At the r²SCAN+rVV10 level, YBiS3 [P21/m] shows a layer exfoliation energy of 16.6 meV Å⁻², an energy per atom required to isolate a layer from the bulk of 47 meV per atom and a monolayer IP of 6.66 eV.
At the r²SCAN+rVV10 with HSE06 band edges level, a Se antisite on the As site in SrLaAsSe [R3m] (in the growth that favours it most) shows an E_form at the VBM (q = +1) of -1.12 eV and an E_form at the VBM (q = 0) of 0.23 eV.